Calculated properties

scalar-relativistic r²SCAN gives an isolated neutral He–I atom pair (minimum-energy electronic state among those found) a ΔE from the lowest to the next-lowest electronic configuration found at R = 2.2 Å of 0.61 eV, a ΔE from the lowest to the next-lowest electronic configuration found at R = 2.4 Å of 0.35 eV, a ΔE from the lowest to the next-lowest electronic configuration found at R = 2.6 Å of 0.20 eV, a ΔE from the lowest to the next-lowest electronic configuration found at R = 2.8 Å of 0.11 eV and a ΔE from the lowest to the next-lowest electronic configuration found at R = 3 Å of 0.06 eV.

scalar-relativistic r²SCAN gives an isolated neutral Rh–La atom pair (minimum-energy electronic state among those found) a ΔE from the lowest to the next-lowest electronic configuration found at R = 1.3 Å of 0.86 eV, a ΔE from the lowest to the next-lowest electronic configuration found at R = 1.4 Å of 0.74 eV, a ΔE from the lowest to the next-lowest electronic configuration found at R = 1.5 Å of 0.63 eV, a ΔE from the lowest to the next-lowest electronic configuration found at R = 1.6 Å of 0.59 eV, a ΔE from the lowest to the next-lowest electronic configuration found at R = 1.8 Å of 0.63 eV and a ΔE from the lowest to the next-lowest electronic configuration found at R = 2 Å of 0.76 eV.

scalar-relativistic r²SCAN gives an isolated neutral N–Rh atom pair (minimum-energy electronic state among those found) a ΔE from the lowest to the next-lowest electronic configuration found at R = 0.5 Å of 0.29 eV, a ΔE from the lowest to the next-lowest electronic configuration found at R = 0.6 Å of 0.12 eV, a ΔE from the lowest to the next-lowest electronic configuration found at R = 0.7 Å of 0.51 eV, a ΔE from the lowest to the next-lowest electronic configuration found at R = 0.8 Å of 0.71 eV, a ΔE from the lowest to the next-lowest electronic configuration found at R = 0.9 Å of 0.82 eV and a ΔE from the lowest to the next-lowest electronic configuration found at R = 1 Å of 0.83 eV.

scalar-relativistic r²SCAN gives an isolated neutral Zn–Te atom pair (minimum-energy electronic state among those found) a ΔE from the lowest to the next-lowest electronic configuration found at R = 0.4 Å of 0.88 eV, a ΔE from the lowest to the next-lowest electronic configuration found at R = 0.45 Å of 0.70 eV, a ΔE from the lowest to the next-lowest electronic configuration found at R = 0.5 Å of 0.89 eV, a ΔE from the lowest to the next-lowest electronic configuration found at R = 0.6 Å of 0.02 eV, a ΔE from the lowest to the next-lowest electronic configuration found at R = 0.7 Å of 0.59 eV and a ΔE from the lowest to the next-lowest electronic configuration found at R = 2.2 Å of 0.57 eV.

scalar-relativistic r²SCAN predicts that an isolated neutral Ne–Zr atom pair (minimum-energy electronic state among those found) has a ΔE from the lowest to the next-lowest electronic configuration found at R = 2 Å of 0.09 eV, a ΔE from the lowest to the next-lowest electronic configuration found at R = 2.2 Å of 0.23 eV, a ΔE from the lowest to the next-lowest electronic configuration found at R = 2.4 Å of 0.21 eV, a ΔE from the lowest to the next-lowest electronic configuration found at R = 2.6 Å of 0.16 eV and a ΔE from the lowest to the next-lowest electronic configuration found at R = 2.8 Å of 0.11 eV.

scalar-relativistic r²SCAN predicts that an isolated pair of neutral Ti and Sn atoms (lowest electronic state found) has a ΔE from the lowest to the next-lowest electronic configuration found at R = 0.35 Å of 0.71 eV, a ΔE from the lowest to the next-lowest electronic configuration found at R = 0.4 Å of 0.07 eV, a ΔE from the lowest to the next-lowest electronic configuration found at R = 0.45 Å of 0.32 eV, a ΔE from the lowest to the next-lowest electronic configuration found at R = 0.5 Å of 0.02 eV, a ΔE from the lowest to the next-lowest electronic configuration found at R = 0.8 Å of 0.10 eV and a ΔE from the lowest to the next-lowest electronic configuration found at R = 0.9 Å of 0.63 eV.

scalar-relativistic r²SCAN gives an isolated neutral Sr–Pd atom pair (minimum-energy electronic state among those found) a ΔE from the lowest to the next-lowest electronic configuration found at R = 0.8 Å of 0.51 eV, a ΔE from the lowest to the next-lowest electronic configuration found at R = 1.2 Å of 0.97 eV, a ΔE from the lowest to the next-lowest electronic configuration found at R = 1.3 Å of 0.94 eV, a ΔE from the lowest to the next-lowest electronic configuration found at R = 1.4 Å of 0.96 eV, a ΔE from the lowest to the next-lowest electronic configuration found at R = 1.5 Å of 0.97 eV and a ΔE from the lowest to the next-lowest electronic configuration found at R = 1.6 Å of 0.94 eV.

scalar-relativistic r²SCAN predicts that an isolated pair of neutral N and La atoms (lowest electronic state found) has a ΔE from the lowest to the next-lowest electronic configuration found at R = 0.2 Å of 0.04 eV, a ΔE from the lowest to the next-lowest electronic configuration found at R = 0.45 Å of 0.33 eV, a ΔE from the lowest to the next-lowest electronic configuration found at R = 0.5 Å of 0.07 eV, a ΔE from the lowest to the next-lowest electronic configuration found at R = 0.6 Å of 0.17 eV, a ΔE from the lowest to the next-lowest electronic configuration found at R = 0.7 Å of 0.15 eV and a ΔE from the lowest to the next-lowest electronic configuration found at R = 0.8 Å of 0.06 eV.

scalar-relativistic r²SCAN predicts that an isolated neutral Ar–Hf atom pair (minimum-energy electronic state among those found) has a ΔE from the lowest to the next-lowest electronic configuration found at R = 2.4 Å of 0.02 eV, a ΔE from the lowest to the next-lowest electronic configuration found at R = 2.6 Å of 0.03 eV, a ΔE from the lowest to the next-lowest electronic configuration found at R = 2.8 Å of 0.05 eV, a ΔE from the lowest to the next-lowest electronic configuration found at R = 3 Å of 0.03 eV, a ΔE from the lowest to the next-lowest electronic configuration found at R = 3.25 Å of 0.01 eV and a ΔE from the lowest to the next-lowest electronic configuration found at R = 3.5 Å of 0.01 eV.

scalar-relativistic r²SCAN gives an isolated neutral B–Al atom pair (minimum-energy electronic state among those found) a ΔE from the lowest to the next-lowest electronic configuration found at R = 0.25 Å of 0.67 eV, a ΔE from the lowest to the next-lowest electronic configuration found at R = 0.3 Å of 0.04 eV, a ΔE from the lowest to the next-lowest electronic configuration found at R = 0.35 Å of 0.15 eV, a ΔE from the lowest to the next-lowest electronic configuration found at R = 0.4 Å of 0.42 eV, a ΔE from the lowest to the next-lowest electronic configuration found at R = 0.45 Å of 0.78 eV and a ΔE from the lowest to the next-lowest electronic configuration found at R = 0.6 Å of 0.85 eV.

scalar-relativistic r²SCAN predicts that an isolated neutral V–Br atom pair (minimum-energy electronic state among those found) has a ΔE from the lowest to the next-lowest electronic configuration found at R = 1.8 Å of 0.21 eV and a ΔE from the lowest to the next-lowest electronic configuration found at R = 2 Å of 0.08 eV.

scalar-relativistic r²SCAN gives an isolated neutral Zn–Pb atom pair (minimum-energy electronic state among those found) a ΔE from the lowest to the next-lowest electronic configuration found at R = 0.35 Å of 0.80 eV, a ΔE from the lowest to the next-lowest electronic configuration found at R = 0.4 Å of 0.20 eV, a ΔE from the lowest to the next-lowest electronic configuration found at R = 1 Å of 0.30 eV, a ΔE from the lowest to the next-lowest electronic configuration found at R = 1.1 Å of 0.23 eV, a ΔE from the lowest to the next-lowest electronic configuration found at R = 1.2 Å of 0.31 eV and a ΔE from the lowest to the next-lowest electronic configuration found at R = 1.3 Å of 0.75 eV.

scalar-relativistic r²SCAN gives an isolated neutral Cd–Lu atom pair (minimum-energy electronic state among those found) a ΔE from the lowest to the next-lowest electronic configuration found at R = 1 Å of 0.61 eV, a ΔE from the lowest to the next-lowest electronic configuration found at R = 1.1 Å of 0.32 eV, a ΔE from the lowest to the next-lowest electronic configuration found at R = 1.2 Å of 0.03 eV, a ΔE from the lowest to the next-lowest electronic configuration found at R = 1.3 Å of 0.24 eV, a ΔE from the lowest to the next-lowest electronic configuration found at R = 1.4 Å of 0.48 eV and a ΔE from the lowest to the next-lowest electronic configuration found at R = 1.5 Å of 0.61 eV.

scalar-relativistic r²SCAN gives an isolated neutral Ba–Hf atom pair (minimum-energy electronic state among those found) a ΔE from the lowest to the next-lowest electronic configuration found at R = 2 Å of 0.11 eV, a ΔE from the lowest to the next-lowest electronic configuration found at R = 2.2 Å of 0.20 eV, a ΔE from the lowest to the next-lowest electronic configuration found at R = 2.4 Å of 0.19 eV and a ΔE from the lowest to the next-lowest electronic configuration found at R = 2.6 Å of 0.26 eV.

scalar-relativistic r²SCAN predicts that an isolated neutral Xe–Ba atom pair (minimum-energy electronic state among those found) has a ΔE from the lowest to the next-lowest electronic configuration found at R = 0.6 Å of 0.11 eV, a ΔE from the lowest to the next-lowest electronic configuration found at R = 0.8 Å of 0.23 eV, a ΔE from the lowest to the next-lowest electronic configuration found at R = 0.9 Å of 0.32 eV, a ΔE from the lowest to the next-lowest electronic configuration found at R = 1 Å of 0.76 eV, a ΔE from the lowest to the next-lowest electronic configuration found at R = 1.1 Å of 0.15 eV and a ΔE from the lowest to the next-lowest electronic configuration found at R = 1.2 Å of 0.39 eV.

scalar-relativistic r²SCAN gives an isolated neutral Mn–Ru atom pair (minimum-energy electronic state among those found) a ΔE from the lowest to the next-lowest electronic configuration found at R = 1 Å of 0.21 eV, a ΔE from the lowest to the next-lowest electronic configuration found at R = 1.1 Å of 0.03 eV, a ΔE from the lowest to the next-lowest electronic configuration found at R = 1.2 Å of 0.15 eV, a ΔE from the lowest to the next-lowest electronic configuration found at R = 1.3 Å of 0.01 eV, a ΔE from the lowest to the next-lowest electronic configuration found at R = 1.5 Å of 0.06 eV and a ΔE from the lowest to the next-lowest electronic configuration found at R = 1.6 Å of 0.21 eV.

scalar-relativistic r²SCAN predicts that an isolated neutral Ga–Xe atom pair (minimum-energy electronic state among those found) has a ΔE from the lowest to the next-lowest electronic configuration found at R = 0.3 Å of 0.51 eV, a ΔE from the lowest to the next-lowest electronic configuration found at R = 0.5 Å of 0.92 eV, a ΔE from the lowest to the next-lowest electronic configuration found at R = 0.6 Å of 0.03 eV, a ΔE from the lowest to the next-lowest electronic configuration found at R = 0.7 Å of 0.02 eV, a ΔE from the lowest to the next-lowest electronic configuration found at R = 0.8 Å of 0.29 eV and a ΔE from the lowest to the next-lowest electronic configuration found at R = 0.9 Å of 0.72 eV.

scalar-relativistic r²SCAN gives an isolated neutral La–Hg atom pair (minimum-energy electronic state among those found) a ΔE from the lowest to the next-lowest electronic configuration found at R = 0.6 Å of 0.16 eV, a ΔE from the lowest to the next-lowest electronic configuration found at R = 0.7 Å of 0.42 eV, a ΔE from the lowest to the next-lowest electronic configuration found at R = 0.8 Å of 0.03 eV, a ΔE from the lowest to the next-lowest electronic configuration found at R = 0.9 Å of 0.07 eV, a ΔE from the lowest to the next-lowest electronic configuration found at R = 1 Å of 0.26 eV and a ΔE from the lowest to the next-lowest electronic configuration found at R = 1.1 Å of 0.18 eV.

scalar-relativistic r²SCAN predicts that an isolated pair of neutral Be and Ca atoms (lowest electronic state found) has a ΔE from the lowest to the next-lowest electronic configuration found at R = 0.125 Å of 0.32 eV, a ΔE from the lowest to the next-lowest electronic configuration found at R = 0.15 Å of 0.63 eV, a ΔE from the lowest to the next-lowest electronic configuration found at R = 0.25 Å of 0.59 eV, a ΔE from the lowest to the next-lowest electronic configuration found at R = 0.3 Å of 0.09 eV, a ΔE from the lowest to the next-lowest electronic configuration found at R = 0.35 Å of 0.11 eV and a ΔE from the lowest to the next-lowest electronic configuration found at R = 0.4 Å of 0.01 eV.

scalar-relativistic r²SCAN predicts that an isolated pair of neutral Li and Rh atoms (lowest electronic state found) has a ΔE from the lowest to the next-lowest electronic configuration found at R = 2 Å of 0.44 eV.

scalar-relativistic r²SCAN predicts that an isolated neutral Pd–Tl atom pair (minimum-energy electronic state among those found) has a ΔE from the lowest to the next-lowest electronic configuration found at R = 1.4 Å of 0.23 eV, a ΔE from the lowest to the next-lowest electronic configuration found at R = 1.5 Å of 0.38 eV and a ΔE from the lowest to the next-lowest electronic configuration found at R = 1.6 Å of 0.74 eV.

scalar-relativistic r²SCAN gives a pair of neutral Ru atoms in vacuum (minimum-energy electronic state among those found) a ΔE from the lowest to the next-lowest electronic configuration found at R = 0.35 Å of 0.27 eV, a ΔE from the lowest to the next-lowest electronic configuration found at R = 0.4 Å of 0.34 eV, a ΔE from the lowest to the next-lowest electronic configuration found at R = 0.45 Å of 0.11 eV, a ΔE from the lowest to the next-lowest electronic configuration found at R = 0.5 Å of 0.20 eV, a ΔE from the lowest to the next-lowest electronic configuration found at R = 0.6 Å of 0.45 eV and a ΔE from the lowest to the next-lowest electronic configuration found at R = 0.7 Å of 0.06 eV.

scalar-relativistic r²SCAN gives an isolated neutral Ca–Lu atom pair (minimum-energy electronic state among those found) a ΔE from the lowest to the next-lowest electronic configuration found at R = 0.4 Å of 0.11 eV, a ΔE from the lowest to the next-lowest electronic configuration found at R = 0.45 Å of 0.18 eV, a ΔE from the lowest to the next-lowest electronic configuration found at R = 0.5 Å of 0.12 eV, a ΔE from the lowest to the next-lowest electronic configuration found at R = 0.6 Å of 0.15 eV, a ΔE from the lowest to the next-lowest electronic configuration found at R = 0.7 Å of 0.16 eV and a ΔE from the lowest to the next-lowest electronic configuration found at R = 0.8 Å of 0.30 eV.

scalar-relativistic r²SCAN gives an isolated neutral Ni–Pb atom pair (minimum-energy electronic state among those found) a ΔE from the lowest to the next-lowest electronic configuration found at R = 0.35 Å of 0.86 eV, a ΔE from the lowest to the next-lowest electronic configuration found at R = 0.9 Å of 0.05 eV, a ΔE from the lowest to the next-lowest electronic configuration found at R = 1 Å of 0.23 eV, a ΔE from the lowest to the next-lowest electronic configuration found at R = 1.3 Å of 0.62 eV, a ΔE from the lowest to the next-lowest electronic configuration found at R = 1.4 Å of 0.07 eV and a ΔE from the lowest to the next-lowest electronic configuration found at R = 1.5 Å of 0.20 eV.